Task: estimate the PBEsol result for FeRu (Pm3̄m) (+2% (001) biaxial strain).
Answer: magnetic moment per atom 0.00 μ_B/atom

Q: What does PBEsol give for LiV₂O₄ spinel?
A: The magnetic moment per atom is 0.38 μ_B/atom.

Q: What does SCAN give for LaFeO₃ (R3̄c) (at 4 GPa)?
A: The magnetic moment per atom is 0.81 μ_B/atom.
In the lab, LaFeO3 (orthorhombic perovskite, Pnma) at ambient pressure shows a saturation moment per atom of 0.0088 μB (single crystal, in a saturating field, weak ferromagnetic moment of canted antiferromagnet, bulk).

Q: What does PBEsol+U give for NaEuHfWO₆ (F4̄3m)?
A: The magnetic moment per atom is 0.70 μ_B/atom.

Q: What does PBE give for cubic SrRuO₃ (remark: doubtful)?
A: The magnetic moment per atom is 0.34 μ_B/atom.
In experiments on SrRuO3 (perovskite), the saturation moment per atom is 0.32 μB (approximate, ground state).

Q: What does PBE give for KTiS₂ (R3̄m)?
A: The magnetic moment per atom is 0.24 μ_B/atom.

Task: estimate the PBE result for tetrataenite (NiFe) (at 1.5 GPa).
Answer: magnetic moment per atom 1.63 μ_B/atom
In the lab, Fe0.5Ni0.5 (alloy, Fm-3m) at ambient pressure shows a saturation moment per atom of 1.56 μB (single crystal, 300 K, disordered, volume magnetization).

Q: What does r2SCAN give for Na₃Mn₂VO₈ (P3̄m1)?
A: The magnetic moment per atom is 0.43 μ_B/atom.

Q: What does PBE give for spinel FeCr₂O₄?
A: The magnetic moment per atom is 0.29 μ_B/atom.
When it is measured, the saturation moment per atom is 0.12 μB (spinel).

Task: estimate the r2SCAN result for Ca2CuVF10 (P-1).
Answer: magnetic moment per atom 0.00 μ_B/atom

Q: What does r2SCAN give for Li₃SbNi₂O₆ (C2/m)?
A: The magnetic moment per atom is 0.33 μ_B/atom.

Q: What does PBEsol give for MnPt5Ni6 (P4/mmm) (+2% biaxial strain in the (001) plane)?
A: The magnetic moment per atom is 0.73 μ_B/atom.

Q: What does LDA give for GaCoO₃ (Pm3̄m)?
A: The magnetic moment per atom is 0.27 μ_B/atom.

Task: estimate the LDA result for HfVO4 (Pc).
Answer: magnetic moment per atom 0.17 μ_B/atom

Task: estimate the SCAN result for InFePI (P4mm).
Answer: magnetic moment per atom 0.57 μ_B/atom

Task: estimate the mBJ result for Co₃O₄ (Fd3̄m) (at 3 GPa).
Answer: magnetic moment per atom 1.11 μ_B/atom